Simulation summary

Crystal & Symmetry & Case & Method & Remark & Result \\
\hline
vapor-phase SiH$_2$ insertion into a bond of MoO$_2$I$_2$ producing MoO$_2$(SiH$_2$I)I & - & - & r2SCAN-D4 on a saddle from the learned potential OrbMol-v2 & not checked against measurements; DFT didn't confirm this saddle & electronic energy of the transition state for step 2 of 2 on the singlet pathway relative to the separated reactants -192.2 kJ/mol \\
an adatom of F on free-standing monolayer 1T-HfS2 & - & - & hybrid DFT (HSE06) & a carrier spreads over the cell; such sites, shapes and spins missed their lab check & total magnetic moment (spin only) in charge state 0 1 Bohr magnetons; shortest F–Hf bond length, charge state 0 1.91 Å; vertical height of F above the outermost atomic layer of the monolayer, charge state 0 1.26 Å; net Bader charge of F in the 0 charge state -0.70 e \\
hydroxylated monoclinic HfO2(-111), with 2.3 terminal OH and 2.3 bridging OH per nm² & - & band of the O-H stretch of OH bonded to Hf and Zn (one mode per cell) at the reacting site after the step O-H* + ZnEt2 → O-ZnEt* + C2H6, 1.3 nm² cell & DFT (PBEsol) & the product may have lower forms & mean internuclear distance r of the bonds taking part in the stretch 0.976 Å \\
low-cristobalite SiO$_2$(101) with 4.9 single silanol groups per square nanometre & - & reaction O-AlMe2* → O-Al(CH2)* + CH4 (hydrogen transfer between ligands; following O-H* + AlMe3 → O-AlMe2* + CH4; the grafted Al is bonded to one O and one OH of the surface), 1.63 nm² cell & transition-state theory on RPBE//r2SCAN+rVV10 & not checked against measurements; a lower path may exist & log k (base 10, s⁻¹), 100 °C -26.2; log k (base 10, s⁻¹), 200 °C -17.9; log k (base 10, s⁻¹), 300 °C -12.5; log k (base 10, s⁻¹), 400 °C -8.6 \\
reaction Rh(acac)3(g) + 3/2 CH3OH(g) → Rh(s) + 3 Hacac(g) + 3/2 HCHO(g) & - & Hacac: acetylacetone (enol), acac: acetylacetonate & r2SCAN+rVV10//rev-vdW-DF2 & this method missed its lab check, putting depositions too far uphill & ΔE$_{rxn}$ (electronic) 1.43 eV; thermodynamic driving force as ΔG of reaction at 200 °C, each gas at 1 bar -0.58 eV; thermodynamic driving force as ΔG of reaction at 300 °C, each gas at 1 bar -0.93 eV; thermodynamic driving force as ΔG of reaction at 400 °C, each gas at 1 bar -1.28 eV \\
Si$_3$N$_4$/GaN(1-100) interface & - & N atom (bonded to 3 Si at 1.76 to 1.80 Å; 1.8 Å into the amorphous Si3N4 from the interface) in a stack & r2SCAN ΔSCF on HSE06 geometries & atoms' shifts narrowly missed their lab check; one small model of the interface; includes this model's interface dipole & N 1s chemical shift from the average binding energy in the bulk-like region of the GaN -0.38 eV \\
MoOCl* decomposition to MoCl* + O* over Mo/N-terminated β-Mo$_2$N(001) & - & - & r2SCAN+rVV10//rev-vdW-DF2 & the same calculation in rev-vdW-DF2 missed its lab check & activation barrier relative to the adsorbed reactant 1.77 eV \\
a shorted capacitor of wurtzite Al0.75Sc0.25N (0001) between Mo(110) electrodes & - & 8 cation planes thick, ordered alloy with zigzag chains of the rarer cation, bcc Mo strained to fit the film, abrupt single-domain model & LDA on r2SCAN+rVV10 geometries & not checked against measurements; the electrode is strained by up to 6.3% & out-of-plane internal field E$_{int}$ in the film (positive if parallel to the polarization) 4.1 MV/cm \\
gaseous IrH2 & - & name: iridium dihydride & ωB97M-V//ωB97X-D3(BJ) & - & ground-state spin multiplicity (2S + 1) 2 \\
SiO$_2$/4H-SiC stack with (0001) and (000-1) interfaces & - & O atom (bonded to 1 C at 1.48 Å and 1 Si at 1.69 Å with an angle of 120°; 5.1 Å from the defect's centre; 0.6 Å into the amorphous SiO2 from the interface at the C face (000-1) of 4H-SiC) at an O vacancy (charge 0; 1.7 Å into the amorphous SiO2 from the interface at the C face (000-1) of 4H-SiC) in a stack & r2SCAN ΔSCF on HSE06 geometries & atoms' shifts narrowly missed their lab check; one small model of the interface & O 1s core-level shift relative to the same atom in the defect-free structure -0.01 eV \\
an O vacancy near the interface of amorphous SiO2 on monolayer MoS2 & - & 2.5 Å into the amorphous SiO2 from interface 1, total charge 0, reaction: Si-Si + H2O → Si-OH + H-Si & r2SCAN+rVV10 + harmonic transition-state theory & one path at one site in one model; only H's modes are counted; no tunnelling; not checked against measurements & k$_H$/k$_D$ for the reverse reaction at 125 °C 1.8; k$_H$/k$_D$ for the reverse reaction at 400 °C 1.6 \\
WSi2 & - & (1 1 -1) surface, C11b structure, unreconstructed, vicinal to (110), lowest-energy edge termination in PBEsol at midway chemical potentials, whose least coordinated atom is Si with 5 neighbours, with 1 more Si atom per period than the crystal and its terraces would have & RPBE on rescaled PBEsol geometries & not checked against measurements & electron work function 4.28 eV \\
gaseous GaI2 & - & name: gallium diiodide & CCSD(T)//ωB97X-D3(BJ) & not checked against measurements; probably a little low, as the bonds to iodine come out too short & vertical electron affinity (VEA) 2.47 eV; VDE of the anion 3.50 eV \\
diamond cubic Si & Fd-3m & Pd on Si's site next to interstitial H, charge -1, C1 but nearly Cs symmetry, local vibrational mode: the only one, mainly a stretch of Pd-H & HSE06 at r2SCAN's lattice & the structure may be metastable in r2SCAN; the ground state's spin is unsure & harmonic wavenumber for a supercell of 64 lattice sites with single-k-point sampling 1879 cm^-1 \\
reaction MoCp(CO)2(NO)* → MoCp(CO)(NO)* + CO* on Mo(110) precovered with 1.1 (Cp) per nm² & - & 1.75 nm² cell & harmonic transition-state theory on rev-vdW-DF2 & this method missed its lab check on clean surfaces' barriers; the barrier may be too high, as the path starts above the reactants' lowest state; may be too fast, as any rise to the separated fragments isn't counted & log10 of the reactive uptake coefficient at 300 °C, excluding site blocking by the layer 0.0 \\
gaseous LuS & - & name: lutetium monosulfide & binary-encounter-Bethe (BEB) theory on Hartree-Fock orbitals with an ωB97M-V threshold & not checked against measurements; Hartree-Fock's electronic state may differ from DFT's & peak electron-impact total ionization cross section (TICS) 10.2 Å²; incident electron energy at maximum ionization cross section 52 eV \\
amorphous form of Ga$_2$O$_3$ & - & O atom (bonded to 3 Ga; 2.54 Å from the defect) at interstitial H (charge -1; as a hydroxyl; nearest metals Ga at 2.4 Å, Ga at 2.4 Å, Ga at 2.8 Å, Ga at 3.2 Å and Ga at 3.4 Å) & DFT (r2SCAN) & not checked against measurements; a learned potential made the glass; metals trap two of the electrons, and in HSE06 such forms are almost never as stable as charge +1; includes a lasting rearrangement of the glass; without the cell's charged background, about 0.2 eV higher per unit of positive charge; with the core hole its sign may differ & O 1s XPS binding energy shift (initial-state approximation) referenced to the mean of all O sites in the defect-free film -0.58 eV; initial-state ΔBE(O 1s) vs. the same atom without the defect -0.52 eV \\
amorphous phase of InGaZnO$_4$ (3 K/ps quench) & - & O atom (bonded to 2 In and 1 Ga; 2.57 Å from the defect) at an O vacancy (charge 0; the missing O was bonded to 3 In and 1 Zn; nearest metals In at 1.4 Å, In at 2.0 Å, In at 2.7 Å, Zn at 2.7 Å and Ga at 3.1 Å) & DFT (r2SCAN) & not checked against measurements; a learned potential made the glass; it may ionize in a larger cell; with the core hole its sign may differ & O 1s XPS binding energy shift (initial-state approximation) referenced to the mean of all O sites in the defect-free film -0.13 eV; initial-state ΔBE(O 1s) vs. the same atom without the defect 0.33 eV \\
wurtzite AlN & P63mc & Tc on Al's site, in its lowest form at each charge & hybrid DFT (HSE06) & not checked against measurements & relaxation volume in charge state +2 with the Fermi level at the valence band maximum 4.5 Å3; relaxation volume ΔV$_{rel}$ of the +2 charge state, Fermi energy at the conduction band edge 18.4 Å3; biaxial strain coefficient of the formation energy ((001) plane, tensile strain positive) in charge state +2, Fermi energy at the valence-band maximum 64 meV/%; strain derivative of the defect formation energy under uniaxial tension along [100], charge state +2, Fermi level at the VBM 23 meV/% \\
MeOH adsorbed on TiN(111), with a full layer of O in the places of the next N & - & coverage 1.08 per nm², intact & vdW-DF2 & not checked against measurements; the slab relaxes otherwise than in r2SCAN+rVV10; an idealized termination & adsorption energy, defined as E(adsorbate/surface) − E(surface) − E(free adsorbate) -0.92 eV \\
aqueous [RuF2(OH)4]²⁻ & - & octahedral, triplet & B3LYP-D4/C-PCM with no outer waters & - & shortest Ru–F bond length 1.982 Å; longest Ru–F bond distance 2.032 Å; minimum Ru–OH bond distance 1.947 Å; longest Ru–OH bond length 1.995 Å \\
rock salt-type GaN:Mg,Zr (16.7% Mg, 16.7% Zr, relative to all cations) & - & stress-free, one quasi-random Ga32Mg8Zr8N48 cell & DFT (r2SCAN) & the same calculation in HSE06 missed its lab check & computed band gap (counting any defect levels) 2.39 eV \\
bixbyite In2O3 & Ia-3 & interstitial F next to interstitial F, charge -1, spin 1/2, about C1 symmetry, nucleus: In with 6 O at 2.12 to 2.26 Å, 2.26 Å from the atom with the most spin & DD-PBE0 on HSE06 geometries & the isotropic part lacks core polarization & isotropic hyperfine coupling constant a$_{iso}$ for ¹¹⁵In -59.7 MHz; axial component of the ¹¹⁵In hyperfine tensor, (A∥ − a$_{iso}$)/2 -1.96 MHz \\
zinc-blende GeSi & F-43m & Sn on Ge's site, ordered model, neutral & PBEsol (partly with r2SCAN force constants) + T-matrix and Boltzmann transport & the same calculation in r2SCAN missed its lab check; the real, disordered material conducts heat much less well & lattice thermal conductivity (LTC) with 1 × 10^17 defects/cm^3 at T = 300 K 109 W/m-K; phononic thermal conductivity at 300 K with 1 × 10¹⁸ defects per cubic centimeter 107 W/m-K; lattice thermal conductivity at 300 K for a defect concentration of 1 × 10¹⁹ cm⁻³ 97.5 W/m-K; lattice heat conductivity for 1 × 10²⁰ defects per cubic centimetre at 300 K 64.5 W/m-K; k$_L$ (300 K, defect conc. 1e21 cm⁻³) 29.6 W/m-K \\